Relaxed structures from a DFT study of interstitial H near the interface of SiO2 on GaN(1-100)

They can include metastable forms and reference structures, such as a clean host or a free molecule. Learned potentials proposed many of the starting structures, and made any amorphous part.

A periodic cell (Ga80H5N80O70Si35, net moment 1 μB), relaxed in HSE06:
270
Lattice="12.7344 0 0 0 10.3688 0 -0.7418 0.9081 25.2844" pbc="T T T"
N 10.892 4.701 0.415
Ga 10.902 2.727 0.592
N 4.571 4.835 0.629
Ga 1.39 8.044 0.602
N 10.848 9.888 0.644
N 1.46 10.035 0.6
Ga 1.401 2.793 0.686
N 7.711 4.608 0.696
N 1.393 4.746 0.67
Ga 10.93 7.934 0.651
Ga 7.734 8.016 0.691
Ga 4.591 2.877 0.801
Ga 4.548 8.054 0.801
N 4.619 10.009 0.825
Ga 7.728 2.695 0.938
N 7.694 9.985 0.902
Ga 12.515 0.237 1.492
Ga 9.335 5.361 1.54
Ga 12.48 5.423 1.468
N 12.508 2.187 1.571
Ga 6.168 5.423 1.648
Ga 2.965 5.479 1.592
N 9.339 7.31 1.621
N 12.547 7.376 1.585
Ga 9.343 0.21 1.718
Ga 2.984 0.28 1.687
N 2.979 2.231 1.681
N 9.401 2.155 1.72
N 2.916 7.42 1.669
N 6.157 7.367 1.681
Ga 6.144 0.266 1.832
N 6.11 2.204 1.83
N 12.501 4.785 3.346
Ga 12.506 2.823 3.41
N 2.969 4.809 3.431
N 9.344 4.772 3.412
Ga 12.529 8.004 3.421
N 12.523 9.97 3.368
Ga 9.368 2.82 3.515
Ga 2.965 2.853 3.499
N 6.151 4.799 3.488
Ga 2.938 8.022 3.498
Ga 6.157 7.997 3.517
Ga 9.346 7.968 3.458
N 9.347 9.927 3.519
N 2.964 9.98 3.493
Ga 6.147 2.85 3.603
N 6.146 9.947 3.605
Ga 1.349 5.426 4.336
Ga 10.941 5.417 4.34
Ga 7.767 0.225 4.448
Ga 10.959 0.22 4.374
Ga 1.349 0.251 4.354
N 1.353 2.207 4.371
N 7.772 2.185 4.443
N 10.958 2.177 4.404
Ga 4.546 5.44 4.396
Ga 7.766 5.419 4.385
N 1.353 7.378 4.41
N 4.539 7.385 4.415
N 7.76 7.364 4.415
N 10.951 7.367 4.378
Ga 4.537 0.244 4.452
N 4.535 2.199 4.452
Ga 1.359 2.831 6.211
Ga 10.934 2.825 6.229
N 1.36 4.785 6.186
N 4.561 4.788 6.231
N 7.759 4.783 6.226
N 10.929 4.779 6.191
Ga 10.945 8.002 6.222
N 1.364 9.983 6.195
N 10.946 9.959 6.217
Ga 4.552 2.837 6.267
Ga 7.764 2.828 6.266
Ga 1.367 8.007 6.252
Ga 4.55 8.012 6.257
Ga 7.755 8.007 6.252
N 4.543 9.964 6.269
N 7.756 9.959 6.27
N 2.948 2.196 7.141
N 12.514 2.193 7.15
Ga 2.951 5.418 7.13
Ga 6.163 5.425 7.145
Ga 9.353 5.419 7.147
Ga 12.51 5.411 7.139
Ga 12.519 10.609 7.149
N 6.16 2.193 7.16
N 9.353 2.189 7.178
N 2.97 7.362 7.184
N 6.149 7.376 7.161
N 9.359 7.371 7.151
N 12.51 7.355 7.184
Ga 2.949 10.613 7.154
Ga 6.148 10.604 7.157
Ga 9.359 10.601 7.152
H 1.375 8.885 8.122
Ga -0.229 2.831 8.977
Ga 2.958 2.832 8.965
Ga 6.164 2.841 8.987
Ga 9.338 2.835 9.015
N -0.224 4.788 8.986
N 2.951 4.789 8.966
N 6.168 4.794 8.986
N 9.35 4.785 8.991
Ga -0.176 8.01 9.047
Ga 6.14 8.013 9
Ga 9.369 8.013 8.981
N -0.226 9.983 8.995
N 2.968 9.987 8.996
N 6.145 9.964 8.979
N 9.347 9.97 8.984
Ga 2.947 8.017 9.05
N 1.365 2.179 9.858
N 4.567 2.189 9.864
N 7.738 2.211 9.946
N 10.926 2.204 9.938
Ga 1.367 5.444 9.907
Ga 4.554 5.439 9.868
Ga 7.766 5.406 9.93
Ga 10.928 5.412 9.945
N 7.762 7.359 9.855
N 10.953 7.367 9.944
Ga 1.375 10.587 9.939
Ga 4.563 10.599 9.912
Ga 7.735 10.623 9.869
Ga 10.926 10.615 9.914
N 4.546 7.39 9.973
N 1.4 7.381 10.1
Ga 1.372 2.867 11.637
Ga 7.77 8.034 11.639
Ga 4.551 2.847 11.663
N 1.357 4.826 11.717
N 4.558 4.803 11.672
N 4.532 9.957 11.726
N 7.718 9.979 11.667
N 10.941 9.953 11.723
Ga 7.711 2.833 11.808
Ga 10.937 2.85 11.775
N 7.784 4.776 11.791
N 10.902 4.797 11.799
Ga 4.572 8.022 11.839
Ga 10.956 8.004 11.767
N 1.381 9.929 11.756
Ga 1.408 8.007 12.017
N 2.948 2.224 12.513
N -0.169 2.144 12.609
N 9.334 2.146 12.636
Ga 2.981 5.408 12.65
Ga 6.143 5.375 12.644
N 6.247 7.332 12.602
N 9.318 7.422 12.642
Ga 9.32 10.581 12.59
N 6.089 2.138 12.718
Ga -0.217 5.367 12.746
Ga -0.207 10.543 12.688
Ga 6.133 10.544 12.663
Ga 2.958 10.612 12.712
Ga 9.338 5.442 12.806
N -0.248 7.321 12.905
N 3.101 7.366 13.1
H 9.36 2.418 13.618
O 2.883 4.442 14.148
Si 0.036 2.76 14.239
Si 2.892 2.858 14.155
O -0.19 4.338 14.244
O 5.982 4.404 14.171
Si 6.371 7.962 14.247
Si 9.213 8.179 14.247
O 6.095 9.531 14.181
O 9.154 9.771 14.183
H 2.881 10.277 14.194
Si 5.752 2.836 14.322
O -0.233 9.611 14.261
Si 12.143 8.076 14.508
O 9.455 5.045 14.585
O 1.505 2.298 14.773
O 4.269 2.349 14.809
O 5.21 7.074 14.935
Si 3.634 7.479 14.878
O 7.826 7.598 14.88
O 10.599 7.756 14.931
O 11.65 1.93 15.051
O 6.661 2.159 15.436
O 3.692 8.911 15.676
O 2.848 6.448 15.834
O 0.154 7.387 15.754
Si 9.351 4.722 16.155
O 7.891 4.147 16.502
Si 11.36 2.307 16.59
O 10.375 3.551 16.586
Si 7.26 2.717 16.822
O 8.237 1.499 17.149
O 0.023 2.731 17.264
O 9.602 5.88 17.251
Si 3.895 9.16 17.282
O 10.766 1.046 17.398
Si 0.093 7.587 17.372
Si 2.782 6.414 17.464
O 0.397 9.16 17.581
O 2.791 10.289 17.641
O 1.242 6.586 17.922
O 3.627 7.705 17.955
O 5.28 9.627 18.003
O 6.289 2.976 18.068
O 3.413 5.096 18.144
Si 9.358 1.093 18.192
O 11.479 7.287 18.184
Si 1.44 9.987 18.478
Si 10.112 6.549 18.623
Si 0.432 2.507 18.807
O 9.028 10.039 18.797
O 0.813 0.967 19.054
O 1.648 3.462 19.114
O 8.94 7.53 19.134
O 9.421 2.247 19.325
Si 3.1 4.037 19.337
O 4.154 2.83 19.395
Si 5.736 2.575 19.52
Si 5.627 9.86 19.596
O 1.844 9.011 19.674
O 6.039 1.032 19.827
O 11.956 2.939 19.762
Si 8.553 8.918 19.836
O 10.428 5.617 19.933
O 6.939 9 20.041
Si 10.6 2.401 20.425
O 4.312 9.582 20.52
O 6.394 3.424 20.738
O 3.113 4.705 20.797
Si 2.919 8.792 20.837
O 3.328 7.256 20.926
O 10.892 0.921 20.962
O 8.163 5.334 21.157
O 5.476 5.82 21.224
O 9.422 9.113 21.205
Si 9.763 5.088 21.321
O 10.094 3.509 21.478
Si 6.691 4.792 21.541
Si 3.88 5.898 21.527
O 12.056 8.997 21.775
Si 10.71 9.919 21.791
O 2.057 9.169 22.138
O 10.343 5.766 22.709
Si 0.58 9.299 22.787
O 3.485 5.794 23.104
O 0.31 10.882 23.118
O 6.704 4.682 23.164
O 10.519 10.424 23.307
O 2.625 0.895 23.849
O 8.207 11.043 23.828
O 5.424 11.073 23.89
O 8.269 6.606 23.952
Si 9.874 6.463 24.104
O 5.628 6.815 24.133
O 0.552 8.439 24.149
Si 9.74 1.033 24.286
Si 1.093 1.292 24.263
Si 6.899 5.854 24.251
O 10.086 2.595 24.367
O 0.785 2.853 24.369
Si 4.038 6.619 24.367
O 10.44 7.919 24.374
Si 6.856 1.169 24.545
Si 4.028 1.302 24.502
O 4.073 2.893 24.547
O 3.476 8.095 24.521
H 7.034 8.732 24.461
O 6.946 2.74 24.66
H 0.683 5.989 24.989

A periodic cell (Ga80H5N80O70Si35, charge -1), relaxed in HSE06:
270
Lattice="12.7344 0 0 0 10.3688 0 -0.7418 0.9081 25.2844" pbc="T T T"
N 10.891 4.704 0.411
Ga 10.903 2.729 0.593
N 4.57 4.838 0.627
Ga 1.389 8.045 0.61
N 10.846 9.89 0.64
N 1.46 10.038 0.596
Ga 1.401 2.795 0.69
N 7.71 4.61 0.689
N 1.393 4.747 0.67
Ga 10.931 7.934 0.656
Ga 7.733 8.018 0.681
Ga 4.59 2.879 0.803
Ga 4.543 8.055 0.808
N 4.619 10.012 0.819
Ga 7.728 2.696 0.937
N 7.693 9.988 0.894
Ga 12.515 0.237 1.5
Ga 9.334 5.362 1.542
Ga 12.482 5.425 1.479
N 12.507 2.188 1.568
Ga 2.963 5.481 1.601
N 9.333 7.31 1.608
N 12.547 7.377 1.586
Ga 9.342 0.211 1.719
Ga 2.985 0.28 1.692
N 2.98 2.232 1.678
N 9.399 2.156 1.715
Ga 6.168 5.425 1.651
N 2.914 7.422 1.672
N 6.159 7.368 1.669
Ga 6.143 0.266 1.833
N 6.111 2.205 1.825
N 12.502 4.785 3.346
Ga 12.508 2.823 3.415
N 2.968 4.809 3.432
N 9.342 4.769 3.405
Ga 12.538 8 3.439
N 12.522 9.967 3.363
Ga 9.368 2.817 3.516
Ga 2.963 2.854 3.504
N 6.152 4.795 3.482
Ga 2.928 8.017 3.517
Ga 6.159 7.995 3.511
Ga 9.342 7.967 3.451
N 9.345 9.926 3.514
N 2.965 9.977 3.488
Ga 6.145 2.847 3.604
N 6.146 9.945 3.599
Ga 10.939 5.413 4.342
Ga 1.349 0.246 4.363
Ga 10.961 0.211 4.379
N 1.353 2.204 4.363
N 4.535 2.191 4.446
N 7.772 2.183 4.439
N 10.957 2.169 4.397
Ga 1.349 5.439 4.355
Ga 4.547 5.437 4.399
Ga 7.765 5.416 4.387
N 1.351 7.386 4.435
N 4.549 7.38 4.397
N 7.759 7.361 4.407
N 10.939 7.361 4.357
Ga 4.534 0.236 4.457
Ga 7.766 0.222 4.45
Ga 1.359 2.817 6.213
Ga 10.932 2.811 6.23
N 1.361 4.766 6.185
N 4.573 4.767 6.222
N 7.758 4.777 6.222
N 10.915 4.756 6.18
Ga 4.56 7.997 6.248
Ga 10.933 7.987 6.21
N 1.362 9.996 6.182
N 10.945 9.951 6.215
Ga 4.553 2.824 6.268
Ga 7.764 2.824 6.268
Ga 7.754 8.006 6.253
N 4.543 9.956 6.268
N 7.755 9.958 6.267
Ga 1.365 8.021 6.353
N 2.95 2.188 7.139
N 12.511 2.186 7.148
Ga 2.96 5.399 7.126
Ga 6.162 5.423 7.144
Ga 9.353 5.418 7.144
Ga 12.501 5.392 7.132
N 3.022 7.314 7.147
N 12.453 7.304 7.139
N 9.347 7.368 7.145
N 6.162 2.187 7.161
N 9.35 2.184 7.179
N 6.159 7.372 7.156
Ga -0.206 10.594 7.164
Ga 2.938 10.596 7.169
Ga 6.145 10.597 7.161
Ga 9.362 10.595 7.156
H 1.367 8.631 8.148
Ga -0.229 2.822 8.98
Ga 2.959 2.822 8.966
Ga 6.164 2.849 8.987
Ga 9.339 2.844 9.016
N -0.219 4.775 8.986
N 2.95 4.776 8.967
N 6.166 4.801 8.986
N 9.354 4.793 8.989
Ga -0.074 8.05 8.986
Ga 6.125 8.012 8.999
Ga 9.39 8.012 8.98
Ga 2.854 8.051 8.999
N -0.257 10.023 9.014
N 2.996 10.02 9.014
N 6.15 9.965 8.982
N 9.342 9.971 8.987
N 1.366 2.174 9.861
N 4.576 2.198 9.869
N 7.738 2.216 9.946
N 10.917 2.217 9.945
Ga 1.369 5.434 9.923
Ga 7.767 5.416 9.923
Ga 10.944 5.433 9.933
Ga 4.54 5.46 9.86
N 7.766 7.366 9.851
N 10.989 7.383 9.922
Ga 1.373 10.573 9.921
Ga 4.567 10.605 9.916
Ga 7.735 10.624 9.867
Ga 10.92 10.625 9.918
N 4.522 7.405 9.954
N 1.414 7.341 10.184
Ga 1.373 2.854 11.637
Ga 7.771 8.04 11.633
Ga 4.55 2.858 11.659
N 1.354 4.801 11.735
N 4.555 4.813 11.67
Ga 10.968 8.006 11.742
N 4.537 9.96 11.734
N 7.718 9.986 11.671
N 10.936 9.957 11.73
Ga 7.712 2.839 11.803
Ga 10.935 2.859 11.773
N 7.784 4.782 11.789
N 10.903 4.807 11.796
Ga 4.563 8.023 11.814
N 1.381 9.926 11.759
Ga 1.41 7.997 12.026
N 2.953 2.224 12.518
N -0.172 2.141 12.613
N 9.332 2.154 12.639
Ga 2.975 5.41 12.649
Ga 6.141 5.384 12.636
N 6.245 7.341 12.6
N 9.324 7.431 12.637
Ga 9.321 10.586 12.592
N 6.09 2.145 12.72
Ga -0.217 5.368 12.746
Ga -0.207 10.538 12.683
Ga 6.132 10.546 12.664
Ga 2.957 10.609 12.707
Ga 9.341 5.452 12.795
N -0.254 7.321 12.919
N 3.109 7.366 13.117
H 9.356 2.429 13.62
Si 0.037 2.761 14.235
Si 2.896 2.862 14.153
O 2.895 4.446 14.155
O 5.986 4.414 14.169
Si 6.374 7.969 14.242
Si 9.215 8.185 14.24
O 6.104 9.54 14.191
O 9.154 9.778 14.189
H 2.877 10.288 14.194
Si 5.753 2.846 14.316
O -0.201 4.337 14.252
O -0.242 9.615 14.268
Si 12.135 8.078 14.506
O 9.447 5.049 14.584
O 1.507 2.308 14.778
O 4.274 2.357 14.817
Si 3.643 7.479 14.873
O 7.83 7.601 14.876
O 10.593 7.761 14.944
O 5.221 7.084 14.95
O 11.656 1.931 15.059
O 6.668 2.175 15.434
O 3.691 8.912 15.681
O 2.857 6.454 15.842
O 0.149 7.393 15.759
Si 9.35 4.732 16.151
O 7.891 4.164 16.521
Si 11.36 2.318 16.59
O 10.368 3.556 16.587
Si 7.257 2.732 16.82
O 8.232 1.513 17.157
O 0.017 2.749 17.273
O 9.612 5.888 17.25
Si 3.898 9.163 17.279
O 10.767 1.06 17.406
Si 0.094 7.595 17.371
Si 2.785 6.424 17.467
O 0.4 9.169 17.584
O 2.798 10.296 17.646
O 1.245 6.598 17.927
O 3.628 7.714 17.966
O 5.282 9.631 18.004
O 6.278 2.982 18.064
Si 9.357 1.106 18.194
O 3.413 5.106 18.153
O 11.485 7.298 18.195
Si 1.443 9.996 18.477
Si 10.116 6.557 18.621
Si 0.43 2.516 18.811
O 9.028 10.051 18.799
O 0.817 0.977 19.052
O 1.645 3.472 19.122
O 8.941 7.538 19.131
O 9.419 2.257 19.33
Si 3.098 4.046 19.342
O 4.149 2.835 19.401
Si 5.732 2.581 19.517
Si 5.627 9.866 19.595
O 1.844 9.023 19.678
O 6.037 1.039 19.827
O 11.958 2.945 19.773
Si 8.556 8.926 19.834
O 10.426 5.624 19.933
O 6.942 9.008 20.042
Si 10.598 2.408 20.43
O 4.314 9.586 20.522
O 6.393 3.432 20.732
O 3.112 4.71 20.803
Si 2.92 8.798 20.838
O 3.327 7.261 20.923
O 10.89 0.926 20.961
O 8.162 5.341 21.151
O 5.474 5.826 21.219
O 9.425 9.117 21.203
Si 9.762 5.097 21.322
O 10.092 3.517 21.48
Si 6.69 4.798 21.539
Si 3.879 5.905 21.53
O 12.058 9.003 21.774
Si 10.712 9.924 21.793
O 2.058 9.172 22.14
O 10.343 5.775 22.706
Si 0.581 9.306 22.791
O 3.481 5.802 23.104
O 0.312 10.89 23.114
O 6.702 4.684 23.158
O 10.52 10.43 23.305
O 2.625 0.903 23.843
O 8.207 11.051 23.82
O 8.268 6.604 23.94
O 5.423 11.082 23.881
Si 9.873 6.468 24.107
O 5.627 6.815 24.121
O 0.551 8.446 24.149
Si 6.897 5.855 24.25
Si 9.738 1.037 24.289
Si 1.093 1.296 24.266
O 10.084 2.598 24.363
O 0.785 2.858 24.366
Si 4.037 6.623 24.371
O 10.433 7.926 24.37
H 7.03 8.74 24.449
Si 6.856 1.174 24.541
Si 4.027 1.306 24.502
O 4.072 2.899 24.543
O 3.48 8.102 24.519
O 6.947 2.745 24.654
H 0.682 5.992 24.991
